First-principles data

Calculations on Si_C near the SiO2/4H-SiC polar-face interfaces (model 3) (interface 1: SiO2 on Si-face 4H-SiC(0001), depth in SiC: 0.7 Å, nearest neighbors of site: 4 Si) with HSE (remark: one site in one model; shallow levels aren't counted) yield an equilibrium charge state for E_F = E_VBM of 4H-SiC of 2 e and a q at E_F = E_CBM (4H-SiC) of 0.00 e.